Computed values

F on O's site in amorphous In-Zn oxide (In:Zn = 1:2), at an O site originally bonded to Zn at 1.86 Å, Zn at 1.90 Å, Zn at 1.90 Å; HISS (remark: a learned potential made the glass; not checked against measurements; one site in one model); Fermi level, counted upwards from the conduction band minimum, at which the ion takes two electrons and parts into a neutral O vacancy and a distant ion (charge +1): 0.21 eV